First-principles data

monoclinic As2 Se3 [C2/m], W_As (3-fold site), sublattice concentration 1/12 by SOGGA (remark: doubtful: it includes the strain energy of another functional's geometry) => substitution energy 1.7 eV
triclinic S3 Se5 Ta1 W3 [P1], Bi_W (next to 1 S and 5 Se), sublattice concentration 1/6 by rVV10 => substitution energy 4.5 eV
α-Sn, Ca_Sn, sublattice concentration 1/32 by PBEsol => substitution energy 0.9 eV
γ-Ni2SiO4, Se_Ni, sublattice concentration 1/8 by r2SCAN+rVV10 => substitution energy 5.6 eV
K2Li2SSe [P4mm], P substituting for S, 1 in 4 by SevenNet-0 (machine-learned potential) => substitution energy 2.6 eV
keatite (SiO2), Se_Si (site 1 of 2), sublattice concentration 1/12 by HSE06 (remark: doubtful: it includes the strain energy of another functional's geometry) => substitution energy 8.7 eV
LaY4Ag [P4/mmm], Cd substituting for Ag, 1 in 4 by PBEsol => substitution energy -0.1 eV
Bi2S3O12 [C2/c], Se substituting for S (site 1 of 2), 1 in 6 by PBEsol => substitution energy 3.3 eV
monoclinic Cd2 Mg1 Se3 [Cm], P_Se (site 2 of 6), sublattice concentration 1/12 by PBEsol+D3 (remark: doubtful: it includes the strain energy of another functional's geometry) => substitution energy 2.3 eV
CdZnSeTe [I212121], Bi substituting for Se (site 2 of 2), 1 in 8 by r2SCAN+D4 (remark: doubtful) => substitution energy 2.4 eV
tetragonal Ba1 N1 Pd1 [P42/mmc], Cl_N, sublattice concentration 1/8 by HSE06 (remark: doubtful: it includes the strain energy of another functional's geometry) => substitution energy -1.8 eV
monoclinic ordered BeGeP0.5As1.5 [C2], Sn_Ge, sublattice concentration 1/8 by HSE06 (remark: doubtful: it includes the strain energy of another functional's geometry) => substitution energy 0.2 eV
L12 Pd3Sn [Pm-3m], Re_Pd, sublattice concentration 1/24 by r2SCAN => substitution energy 2.8 eV
rhombohedral As8 Ir1 Pd3 [R-3], Sb_As (next to 1 As and 3 Pd), sublattice concentration 1/16 by HSE06 => substitution energy 0.2 eV
tetragonal Ir1 Ru1 Si2 Sr1 [I-4m2], Mo_Ru, sublattice concentration 1/5 by OFR2 (remark: doubtful: it includes the strain energy of another functional's geometry) => substitution energy 1.5 eV
triclinic Pb7 S2 Te5 [P-1], Ge_Pb (next to 3 S and 3 Te), sublattice concentration 1/14 by SCAN+rVV10 (remark: doubtful: it includes the strain energy of another functional's geometry) => substitution energy 0.8 eV
hexagonal As2 Cu1 Pd1 Sr2 [P-6m2], Ca_Sr, sublattice concentration 1/8 by PBEsol => substitution energy 0.1 eV
orthorhombic As4 B1 Ga7 Sb4 [Amm2], Zn_Ga (site 3 of 5), sublattice concentration 1/14 by SevenNet-0+D3(BJ) (machine-learned potential) => substitution energy 0.3 eV
orthorhombic Ba5 In1 Pt2 [Fmmm], Cd_In, sublattice concentration 1/4 by PET-OMAD-S (machine-learned potential) => substitution energy 0.4 eV
geikielite (MgTiO3), Te_Mg, sublattice concentration 1/8 by rMS-RPBEl (remark: doubtful: it includes the strain energy of another functional's geometry) => substitution energy 8.2 eV
monoclinic Hf1 Se8 Ta1 Zr2 [P2/m], Sb_Se (site 3 of 4), sublattice concentration 1/16 by HSE06 (remark: doubtful: it includes the strain energy of another functional's geometry) => substitution energy 1.7 eV
monoclinic S8 V5 [C2/m], Te_S (site 2 of 3), sublattice concentration 1/16 by PBEsol => substitution energy 1.3 eV
Sn3PO4F3 [P1], S substituting for O (1-fold site), 1 in 12 by MACE-MPA-0 (machine-learned potential) => substitution energy 3.2 eV
trigonal ordered Ga0.5Al1.5BAs3 [P3m1], Te_As (site 6 of 6), sublattice concentration 1/18 by HSE06 (remark: doubtful: it includes the strain energy of another functional's geometry) => substitution energy 1.9 eV
orthorhombic Ca1 O4 Tl2 [Cmcm], In_Tl, sublattice concentration 1/12 by BEEF-vdW (remark: doubtful: it includes the strain energy of another functional's geometry) => substitution energy -2.3 eV
K2NiF4-type Ca2SiO4 [I4/mmm], Pd substituting for Ca, 1 in 10 by HSE06 (remark: doubtful: it includes the strain energy of another functional's geometry) => substitution energy 7.1 eV
monoclinic ordered In0.75Ga0.25S [P2/m], Se_S (site 1 of 4), sublattice concentration 1/16 by PET-MAD-S 1.6 (machine-learned potential) => substitution energy 0.2 eV
monoclinic Fe1 Ru5 Sc6 [C2/m], Ni_Ru (site 1 of 3), sublattice concentration 1/10 by PET-OMat-S (machine-learned potential) => substitution energy -0.3 eV
Cu10Sn3 [P63/m], Cd substituting for Sn, 1 in 6 by HSE06 (remark: doubtful: it includes the strain energy of another functional's geometry) => substitution energy 0.1 eV
epsilon-Co3N, As_N, sublattice concentration 1/6 by r2SCAN+rVV10 (remark: doubtful: it includes the strain energy of another functional's geometry) => substitution energy 1.7 eV
BaV2O6 [C222], P substituting for O (site 1 of 5), 1 in 18 by r2SCAN => substitution energy 6.1 eV
tetragonal La1 N1 Rh2 Si2 [I4/mmm], P_N, sublattice concentration 1/5 by PBEsol => substitution energy 2.2 eV